First-principles data

Formula	Space group	Case	Theory	Sodium vacancy migration energy for three-dimensional diffusion [eV]
pyrochlore NaSbO<sub>3</sub>	-	ion: Na, by: vacancy, directions: 3	r²SCAN (on a learned potential's structures, which DFT didn't relax again where its forces were small, with any size correction from that potential's own relaxations)	0.64
As1 Na3 S4	Cmc2<sub>1</sub>, No. 36	ion: Na, by: vacancy, directions: 3	r²SCAN (on a learned potential's structures, which DFT didn't relax again where its forces were small, with any size correction from that potential's own relaxations)	0.05